compound & symmetry & system & experiment & method & remark & electron effective mass [m_e] \\
\hline
monoclinic ordered Hf$_{0.5}$Ti$_{0.5}$Br$_{4}$ & P2 & - & - & PBE & doubtful & 3.34 \\
tetragonal Ge1 O8 Si1 Zn4 & I$\bar{4}$ & - & - & LDA & - & 0.30 \\
W4S7Te & Cm & +1.6% uniaxial strain along [100], other dimensions held & - & vdW-DF2 & - & 0.68 \\
MgCdW2O8 & P2 & - & - & PBE & doubtful & 2.41 \\
triclinic Ge1 O8 Si2 Zr1 & P$\bar{1}$ & - & - & r2SCAN & - & 0.63 \\
α-CdIn$_{2}$Se$_{4}$ & - & -0.5% biaxial strain parallel to (001) & unstrained CdIn2Se4 (α, P-42m): electron mass 0.15 m_e (300 K, thermoelectric power) & mBJ & - & 0.21 \\
rhombohedral Li2 Nb1 Se6 Ta1 & R3 & - & - & PBE & - & 0.35 \\
orthorhombic Al2 As3 Ga1 & Imm2 & under biaxial strain of +3% in the (001) plane, other dimensions fixed & - & rev-vdW-DF2 & - & 0.06 \\